Calculated properties

| formula | symmetry | theory | elastic shear modulus [GPa] | Young's modulus of elasticity [GPa] |
|---|---|---|---|---|
| MgCr2As2 | P42/nmc | r2SCAN+rVV10 | 9 | 25 |
| (NO2)2Zr4(NO3)(PO4)2(OH)F10 | P1 | r2SCAN meta-GGA | 10 | 26 |
| Nb7V2O9 | P4/mmm | r2SCAN meta-GGA | 143 | 358 |
| YScVN3 | P3m1 | r2SCAN meta-GGA | 146 | 353 |
| norbergite-type Fe3BO6 | - | r2SCAN+U | 94 | 244 |
| CuNi9O10 | P-1 | r2SCAN+U | 95 | 247 |
| cesium monoantimonide (CsSb) | P21/c | r2SCAN+rVV10 | 5 | 12 |
| Sc2V3O6 | Pnma | r2SCAN+U | 93 | 233 |
| KLiTiF5 | P4/nmm | r2SCAN+U | 30 | 75 |
| Fe4Mo2O9 | P-1 | r2SCAN+U | 77 | 207 |
| CrTa18Nb4WS16 | Pm | r2SCAN+rVV10 | 71 | 179 |
| Ta2W2C3 | R-3m | r2SCAN meta-GGA | 174 | 444 |